First-principles data

[DFT-PBEsol] FeCoAl2 in P4/mmm, neutral Al vacancy, under +2.25% of biaxial strain in the (001) plane, 32-atom cell: D(E) averaged from about 0.4 eV below to about 0.4 eV above E_F = 0.798 states/eV per atom, DOS spin polarization near E_F = -23.48 %, net μ_spin per cell = 6.492 μB, highest spin moment of any atom = 1.733 μB
[DFT-r2SCAN] Pd2AuBi4 in No. 166, V_Pd^{0}, 28-atom cell: D(E) averaged from about 0.4 eV below to about 0.4 eV above E_F = 0.423 states/eV per atom